crystal; space group; system; functional; remark; result
rutile titanium dioxide; P4_2/mnm; Ni substitutional on Ti (NiTi), spin magnetic moments of 1 and 0 μB in charge states +1 and 0, respectively; HISS; "one charge is never the lowest (negative U); the spin is unsure; the same atoms are lower as another defect; a lower electronic state was found; depends on the cell's size; such values missed their lab check"; "effective phonon frequency ħΩ for charge state +1 in the +1/0 configuration coordinate diagram 34 meV; relaxation energy in charge state 0, from the equilibrium geometry of charge state +1 1.17 eV; HR factor, q = 0, starting at the q = +1 geometry 30; effective phonon frequency ħΩ for charge state 0 in the +1/0 configuration coordinate diagram 34 meV; photoluminescence linewidth at 0 K for recombination of a conduction-band electron with the defect in charge state +1 0.51 eV"
α-aluminum oxide; -; Be substitutional on Al (BeAl), spin magnetic moments of 1 and 0 μB in charge states 0 and -1, respectively; HSE06; such values missed their lab check; "effective phonon frequency ħΩ for charge state 0 in the 0/-1 configuration coordinate diagram 58 meV; relaxation energy in charge state -1, from the equilibrium geometry of charge state 0 1.52 eV; HR factor, q = -1, starting at the q = 0 geometry 21; effective phonon frequency ħΩ for charge state -1 in the 0/-1 configuration coordinate diagram 64 meV; photoluminescence linewidth at 0 K for recombination of a conduction-band electron with the defect in charge state 0 0.80 eV"